Simulation summary

With HSE, we obtain for CaAg4P2 (Cmmm) (+1.6% biaxial strain in the (001) plane) an electronic density of states near the Fermi level (within about 0.2 eV) of 0.201 states/eV per atom, an energy relative to the unstrained structure of 4.032 meV/atom and an average in-plane normal stress (+ tensile, − compressive) of 2.064 GPa.
With HSE, we obtain for Mg3GaN3 (P4/mmm) a wavenumber of the lowest-lying optical phonon at the Brillouin zone centre (negative if imaginary) of 133.5 cm-1.
With GGA-PBEsol, we obtain for La2Rh3Ge (R-3m) a V/N of 18.4 A^3/atom.
Calculations on BaLa2Ag3 (P4/mmm) with r²SCAN yield a ρλ product along [001] of 20.53 10⁻¹⁶ Ω m².